Computed values

Q: What does WC give for CoPd (space group R-3m) (-1.5% biaxial strain in the (10-10) plane)?
A: The mean density of states in a window of roughly ±0.2 eV centred on EF is 1.089 states/eV per atom, the average Fermi velocity is 3.524 10⁵ m/s, the spin polarization near EF is -74.93 % and the max. atomic spin moment ms is 1.914 Bohr magnetons.
As measured, unstrained CoPd (phase not stated) has an ordered moment of 1.97 μB (for Co, neutron diffraction).